DFT results

At the r²SCAN level, VCrMnRu (F-43m, No. 216) shows a site moments (V) of 1.12 μB, a site moments (Cr) of -2.64 μB and a site moments (Mn) of 3.59 μB.

At the r²SCAN level, Sc5Ge2 (C2/c, No. 15) shows a volume of 21.8 Å³/atom.

At the HSE level, CsAgP2O6 (P2_1/c, No. 14) shows a calculated band gap of 4.77 eV.

At the r2SCAN+rVV10 level, Tl5UTe4 (C2/m, No. 12) shows a calculated band gap of 0.00 eV.